Calculated properties

r²SCAN run on orthorhombic Li₂NaRbO₂ (Pmn2₁) (remark: doubtful: it includes the strain energy of another functional's geometry) finished: mixing enthalpy with respect to Pnma RbLiO and Pnma NaLiO = 62.05 meV per atom